DFT results

* Ni$_3$Ag$_2$Ge in P$\bar{3}$: r2SCAN+rVV10 (remark: the magnetic order is undecided) site magnetic moment (max.) 0.08 Bohr magnetons, μ$_{0M}$ 0.03 T, abs(P(E$_F$)) 32 %, energy of the lowest non-ferromagnetic order relative to the ferromagnetic state 0.0 meV per magnetic atom
* Au on Pd(100) (strain −2%, substrate temperature 305 K, deposition rate 0.1 ML/s): VASP (PBE) E$_{diff}$ (terrace) 0.552 eV, migration barrier over a descending step 0.488 eV, log10 island density (cm^-2) 12.74, share of the seed surface remaining bare after 1 ML of growth 6.82 %, fraction of atoms incorporated into the seed layer by exchange 0.0 %
* Mg$_2$Hg in Pnma: r2SCAN total magnetic moment per atom 0.00 μB/atom
* (10$\bar{1}$0) Li$_2$Ac$_3$Rh$_7$ surface in P6$_3$/mmc: r2SCAN electron work function 2.75 eV
* (111) Pd$_3$BiH surface in Pm$\bar{3}$m: r2SCAN+rVV10 surface energy per unit area 0.80 J/m²
* Ir(111)-supported Pd$_3$Rh with an applied strain of +1.4% at 50 °C: RPBE harmonic vibrations ν(M–CO) of atop CO 476 cm⁻¹, ν_C–O (on-top CO) 2016 cm⁻¹
* Ga$_2$Al$_3$Ge$_3$Te$_4$ in Pmn2$_1$: r2SCAN+rVV10 density of states at the Fermi energy 0.23 per eV per atom
* C15 ScIr2 in Fd-3m: PBE crystallographic density D$_x$ 14.06 g/cm3, ΔE vs. competing phases -5 meV per atom, crystal binding energy relative to isolated atoms 7.01 eV per atom, density of states at the Fermi energy 0.66 per eV per atom
* ThIn2I6 in P2_1/c, No. 14: HSE06 computed min. direct gap 3.01 eV
* cubic CsSrBr3 in Pm-3m: r2SCAN+rVV10 atomic volume 41.3 Å^3/atom
* CsNaMg2H6 in Fm-3m: r2SCAN crystallographic density D$_x$ 2.61 g/cm3, ΔE vs. competing phases 70 meV per atom, crystal binding energy relative to isolated atoms 2.17 eV per atom
* rosiaite-type CaSb$_2$O$_6$: r2SCAN total magnetic moment per atom 0.00 μB/atom
* CdAl2Te4 in I-42m: r2SCAN computed min. direct gap 1.83 eV
* Ba$_2$Rh in R$\bar{3}$m: PBE total magnetic moment per atom 0.00 μB/atom
* CsCl-type RuSi in Pm-3m: r2SCAN+rVV10 total magnetic moment per atom 0.00 μB/atom
* (10$\bar{1}$0) Tm$_3$Ni$_2$In$_4$ surface in P$\bar{6}$: learned potential, on a structure that it relaxed and DFT didn't MLIP adsorption energy E$_{ads}$ of H at the MLIP-relaxed geometry -0.61 eV, MLIP adsorption energy E$_{ads}$ of N at the MLIP-relaxed geometry -0.82 eV, ΔE$_{ads}$(H*) − ΔE$_{ads}$(N*) (MLFF energies, MLFF-optimised structures) 0.21 eV
* CaPd$_6$Sn in P6$_3$/mmc: r2SCAN atomic volume 16.4 Å^3/atom
* antiperovskite Lu3InN in Pm-3m, (100) surface: PBE surface energy per unit area 1.17 J/m²
* ThNBr in P4/nmm: r2SCAN+D4 E$_f$ -2.27 eV per atom
* SrCN2 in I4/mcm: r2SCAN E$_f$ -0.95 eV per atom; vs measured: SrCN2 (phase not stated): formation enthalpy = -72.5 kcal/mol (298 K)
* RaAgAs in P6$_3$/mmc: r2SCAN+rVV10 crystallographic density D$_x$ 7.79 g/cm3, crystal binding energy relative to isolated atoms 3.48 eV per atom
* Zr$_2$BI$_2$ in R$\bar{3}$m: rev-vdW-DF2 E$_f$ -0.90 eV per atom
* (001) Ca$_3$Au$_4$ surface in Pmma: PBE surface energy per unit area 0.55 J/m²
* Pb$_2$ScTaO$_6$ in R3: HSE06 E$_f$ -2.42 eV per atom
* (10$\bar{1}$1) LaY surface in P$\bar{6}$m2: PBE surface energy per unit area 0.81 J/m²
* 10^17.7 cm⁻³ Al-doped 4H-SiC from growth at 1300 °C and anion share 0.8: our DFT code (r2SCAN) (remark: an upper limit) compensating charge density (log10 of the value in cm⁻³) 12
* HfCuSi in Pnma: r2SCAN total magnetic moment per atom 0.00 μB/atom
* (11$\bar{1}$) AlSbO$_4$ surface in P2/c: r2SCAN+rVV10 surface energy per unit area 1.66 J/m²
* SrAlSi in P6$_3$/mmc: PBEsol E$_f$ -0.41 eV per atom
* K3WP3 in Pnma: r2SCAN+rVV10 atomic volume 29.1 Å^3/atom
* (H$_3$O)Br in R3m: r2SCAN crystallographic density D$_x$ 2.39 g/cm3, ΔE vs. competing phases -32 meV per atom, crystal binding energy relative to isolated atoms 3.05 eV per atom; vs measured: density = 2.497 g/cm³ (single crystal, 91 K, X-ray density, X-ray diffraction)
* Cd-doped InSe (10^17.7 cm⁻³) grown at 650 °C with an anion share of 1: HSE06 defect energies in mass action log₁₀(p/cm⁻³) 17.04, compensating charge density (log10 of the value in cm⁻³) 16.19, supersaturation expressed as a chemical potential difference 0.223 eV